{"formula": "amorphous HfO2 bearing 6.7 fluorine atoms per square nanometer", "case": "MoCl5 adsorbed, 1.19 nm² periodic slab model", "xc": "optB88-vdW//r2SCAN+rVV10", "remark": "not checked against measurements; one patch of a glass that a learned potential made; the slab has a lower form", "E_ads of the molecule (negative = bound) [eV]": -1.62}